Crystal & Space group & Functional & Result \\
\hline
hexagonal NdPtSb & P6$_3$mc & r2SCAN meta-GGA & interband ε$_2$ at 0.5 eV 22; interband ε$_2$ at 0.75 eV 6.4; interband ε$_2$ at 1 eV 6.6; interband ε$_2$ at 1.25 eV 40; interband ε$_2$ at 1.5 eV 30; interband ε$_2$ at 2 eV 19 \\
tetragonal Ga$_2$Ir$_3$Ta & P4/mmm & r2SCAN meta-GGA & ρλ figure of merit along the worst transport axis 14.4 ×10⁻¹⁶ Ω m² \\